Simulation summary

We ran SevenNet-0 (machine-learned potential) on Rb2Li2SeTe (space group P4mm) and found that its bulk modulus is 16 GPa. We ran hybrid DFT (HSE06) on Ti7GaN2 (space group Fm-3m) and found that its bulk modulus is 182 GPa. When PtZr3S6Se2 (space group R-3m) is calculated with DFT (PBEsol), the bulk modulus is 41 GPa. We ran PET-OMAD-S (machine-learned potential) on CaPbTe2 (space group P4/mmm) and found that its bulk modulus is 41 GPa. We ran MEAM (force field) on MnFe2Ni (space group P4/mmm) and found that its bulk modulus is 162 GPa. When CdSbS2Cl (space group C2/m) is calculated with DFT (PBEsol), the bulk modulus is 38 GPa. When Ba3Mn2O5 (space group Immm) is calculated with CHGNet 0.3.0 (machine-learned potential) (remark: doubtful: it relaxed to a cell whose proportions differ from the given one's by over 8%), the bulk modulus is 68 GPa. When MoW3Rh8 (space group P-1) is calculated with DFT (PBEsol), the bulk modulus is 315 GPa. We ran DFT (r2SCAN) on Rb2MgF2I2 (space group I4/mmm) and found that its bulk modulus is 20 GPa. When KAgCl3 (space group C2/c) is calculated with DFT (PBEsol), the bulk modulus is 14 GPa. When Ag7Tl (space group Fm-3m) is calculated with DFT (PBEsol), the bulk modulus is 108 GPa. When CdHg3Se4 (space group R3m) is calculated with DFT (r2SCAN), the bulk modulus is 50 GPa. When BaNbP2 (space group R-3m) is calculated with DFT (r2SCAN), the bulk modulus is 86 GPa. When WNi8 (space group I4/mmm) is calculated with MEAM (force field), the bulk modulus is 233 GPa. We ran SevenNet-0 (machine-learned potential) on InAlPSb (space group P3m1) and found that its bulk modulus is 50 GPa. We ran DFT (PBEsol) on Rb3SiTe3 (space group C2/m) and found that its bulk modulus is 14 GPa. When FeIr2Al4 (space group P42/mmc) is calculated with MACE-MPA-0 (machine-learned potential), the bulk modulus is 184 GPa. We ran DFT (PBEsol) on Ti2Fe2Co2AlGa (space group P-4m2) (on the lattice of Ti2Fe2Ir2AlGa) and found that its bulk modulus is 134 GPa. We ran GAM on FrAg2CuTe2 (space group C2/m) (constrained to the FrAg2CuSe2 lattice) and found that its bulk modulus is 21 GPa. We ran hybrid DFT (HSE06) on ScMnC2 (space group P4/nmm) (remark: doubtful) and found that its bulk modulus is 111 GPa. We ran MACE-MPA-0 (machine-learned potential) on Ta6FeBi2 (space group P-62m) and found that its bulk modulus is 176 GPa. When Gd3TiO (space group P-4m2) (constrained to the Gd3ZrO lattice) is calculated with DFT (PBEsol) (remark: doubtful), the bulk modulus is 66 GPa. When IrAu3 (space group Pm-3m) is calculated with PET-OMat-S (machine-learned potential), the bulk modulus is 178 GPa. When half-Heusler ErNiSb is calculated with DFT (PBEsol), the bulk modulus is 93 GPa.